Formula; System; Theory; Remark; Molecular areal density of lowest energy per molecule (candidates 1.61, 2.15 and 3.23) [molecules/nm²]
bare Cu2O(111); ordered monolayer of the phosphonic acid C6H6F9O3P (R-PO(OH)2 → RPO3H* + H*, R = 1H,1H,2H,2H-perfluorohexyl, H* on a surface anion); rev-vdW-DF2; "this kind of calculation missed its lab check; a non-stoichiometric surface may be more stable; at one density or more, includes a rearrangement of the surface; at one density or more, a proton has passed between the heads, so the equation gives their average form; at one density or more, protons moved, so the layer isn't quite the equation's product"; 2.15